Computed values

Task: estimate the DFT (PBEsol) result for Ni₃AuSn₂Sb (space group Cm, No. 8) (under biaxial strain of +3% in the (001) plane).
Answer: DOS near E_F (about ±0.2 eV) 0.480 states/eV per atom, total energy per atom referenced to zero strain 15.29 meV per atom and direction-averaged in-plane stress σ_ip (positive for tension) 4.708 GPa

Q: What does HSE06 hybrid DFT give for Ti₆AgAu (space group Pm3̄, No. 200) (remark: doubtful: it includes the strain energy of another functional's geometry)?
A: The formation energy is -0.13 eV/atom.